| compound | symmetry | method | density of electronic states g(E) within roughly 0.2 eV on either side of the Fermi level [states/eV per atom] | isotropic shear modulus μ (Hill approximation) [GPa] | E<sub>VRH</sub> [GPa] | stiffness matrix element C11 [GPa] | stiffness matrix element C12 [GPa] | stiffness matrix element C13 [GPa] |
|---|---|---|---|---|---|---|---|---|
| silver gallium germanide (AgGa<sub>2</sub>Ge) | P4/mmm | PBEsol | 0.358 | 8.96 | 25.89 | 85.18 | 74.39 | 69.74 |